Crystal, System, Method, Remark, Result
"monoclinic ZrO2, space group P21/c, with La on 12.5% and W on 6.25% of cation sites", "no applied stress, one SQS realization with cell contents Zr26La4W2O64", r²SCAN+rVV10, the monoclinic phase is strongly distorted, La effective coordination number 6.9; mean bond length of lanthanum atoms 2.401 Å; Zr effective coordination number 6.1; mean bond length of zirconium atoms 2.127 Å; W effective coordination number 5.6; mean bond length of tungsten atoms 1.907 Å
BaTiO3-based perovskite alloy with 4 La on the Ba sublattice and 4 Ga on the Ti sublattice per 8 formula units, "one quasi-random supercell, relaxed to zero stress, SG Cc", r²SCAN+rVV10, not checked against measurements, effective coordination number (ECoN) of La 11.1; maximum atomic displacement of La relative to its ideal position 0.11 Å; avg. bond distance for Ti 1.954 Å; d_min of Ti bonds 1.913 Å; effective coordination number (ECoN) of Ti 5.9; maximum atomic displacement of Ti relative to its ideal position 0.06 Å